Compound, System, Theory, Remark, ¹⁷O quadrupolar coupling constant C_Q [MHz]
non-crystalline In–Ga–Zn oxide with [In]:[Ga]:[Zn] = 3:2:1, "O atom (bonded to 1 In, 2 Ga and 1 Zn at 1.93 to 2.38 Å), melt-quench model no. 4, without defects", r2SCAN with semicore states, such values missed their lab check; a learned potential made the glass, -1.22